DFT results

Within transition-state theory on rev-vdW-DF2//r²SCAN+rVV10 (no better than guessing on published processes), the initial uptake of MoCl5 after the inhibitor CF3COOH (100 Pa; a layer with a one-molecule gap in each cell wherever it stays) on uncovered W(110) vs. NH₂/NH-terminated amorphous Si₃N₄ (4.3 and 4.3 per nm² respectively) (precursor at 10 Pa) (remark: this method missed its lab check on sticking probabilities; first steps on ideal surfaces, not a film's selectivity; one patch of a glass that a learned potential made; the slab has a lower form; this approach missed its lab check on selectivity; uptake on Si3N4 is rough; uptake on W(110) is rough) is found to have a log10[uptake rate on W(110) / uptake rate on Si₃N₄] at 250 °C of 8.6 and a log10[uptake rate on W(110) / uptake rate on Si₃N₄] at 400 °C of 7.8.